Mg7Pt2Au2 (Imm2) / r²SCAN / spectral extent of optical hyperbolicity: 0.00 eV / average interband dielectric loss factor ε″ over the 800–2500 nm band: 50
MgNiNpO6 (C2/c) / r²SCAN+U / average net Bader charge per Mg atom: 1.78 e / average net Bader charge per Ni atom: 1.45 e / average net Bader charge per Np atom: 2.94 e / average net Bader charge per O atom: -1.03 e
Cr3Al (Pm-3n) / HSE06 / calculated E_gap: 0.0 eV
Ca3Zn2P4 (C2/m) / r²SCAN / ε2 at 0.5 eV excluding the intraband (Drude) term: 0.62 / ε2 at 0.75 eV excluding the intraband (Drude) term: 0.50 / ε2 at 1 eV excluding the intraband (Drude) term: 0.47 / ε2 at 1.25 eV excluding the intraband (Drude) term: 0.82 / ε2 at 1.5 eV excluding the intraband (Drude) term: 1.0 / ε2 at 2 eV excluding the intraband (Drude) term: 2.1
Li3La3InSi2 (P-62m) / r²SCAN / ε2 at 0.5 eV excluding the intraband (Drude) term: 19 / ε2 at 0.75 eV excluding the intraband (Drude) term: 14 / ε2 at 1 eV excluding the intraband (Drude) term: 14 / ε2 at 1.25 eV excluding the intraband (Drude) term: 20 / ε2 at 1.5 eV excluding the intraband (Drude) term: 20 / ε2 at 2 eV excluding the intraband (Drude) term: 20
Sr2Pt4GaGe3 (P-4m2) / r²SCAN / 4s-projected electron count per Ge site in the occupied bands: 1.5 / normalized first moment of the occupied Ge 4s projected density of states about EF: -9.06 eV / 4p-projected electron count per Ge site in the occupied bands: 3.0 / normalized first moment of the occupied Ge 4p projected density of states about EF: -3.70 eV
Hf2MnRh (P4/mmm) / r²SCAN / g(EF): 0.31 per eV per atom
La2Rh2Ga (Immm) / r²SCAN / formation energy from the elements: -0.8 eV/atom
BaGaGeH (P3m1) / r²SCAN shifted to the HSE06 gap / RI (long-wavelength limit): 3.74 / high-frequency dielectric constant: 14.0 / refractive index at a wavelength of 589 nm: 4.22 / optical anisotropy Δn in the long-wavelength limit: 0.754 / refractive-index anisotropy at 589 nm: 0.521 / optical absorption edge at 1 μm⁻¹ (direct transitions only): 0.90 eV
ordered Rb0.5K0.5PbAs (P3m1) / HSE06 / calculated smallest direct gap: 0.85 eV / calculated band gap with SOC: 0.41 eV / calculated SOC-corrected minimum direct gap: 0.49 eV
C10H14MnO12 (C2/c) / r²SCAN+U+rVV10 / minimum hydrogen–oxygen bond distance d_min: 0.97 angstrom / minimum hydrogen–carbon bond distance d_min: 1.08 angstrom / minimum carbon–oxygen bond distance d_min: 1.23 angstrom / minimum manganese–oxygen bond distance d_min: 2.15 angstrom
TiV2Mo2 (Cmcm) / r²SCAN / cell volume per atom: 15 A^3/atom
YRh4Sn (F-43m) / r²SCAN / ε2 at 3 eV excluding the intraband (Drude) term: 12 / ε2 at 5 eV excluding the intraband (Drude) term: 9.4
Y3IrAg (Fmmm) / r²SCAN / shortest Ag–Ag distance: 2.65 angstrom / minimum yttrium–iridium bond distance d_min: 2.86 angstrom
RuIr6Cu (P4/mmm) / r²SCAN / ε2 at 3 eV excluding the intraband (Drude) term: 17 / ε2 at 5 eV excluding the intraband (Drude) term: 6.8
CaLaP (I4/mmm) / r²SCAN+rVV10 / density: 4.44 g cm⁻³